Computed values

crystal	case	functional	remark	theoretical band gap of the slab (before the kick) [eV]
initially bare Ge(100), with buckled dimers (p(2×2)), then modified (added F: 6.3 per nm²)	recoil ejection of F from the surface, kick along the outward normal to the F atom, which has 1 F-Ge bond to the surface and is outermost, 1.28 nm² cell at 0 K	r2SCAN	on a coarse k-mesh that may miss the band edges	1.36